{"compound": "Mg2RuIn", "space_group": "P6_3/mmc, No. 194", "method": "r2SCAN", "mean density of states in a window of roughly ±0.4 eV centred on E_F [states/eV per atom]": 0.508}
{"compound": "Ti2NbWCo2", "space_group": "I4/mmm, No. 139", "method": "r2SCAN", "mean density of states in a window of roughly ±0.4 eV centred on E_F [states/eV per atom]": 0.919, "mixing energy relative to Ti3WCo2 and Nb3WCo2 in the P4/mmm structure [meV/atom]": 28.26}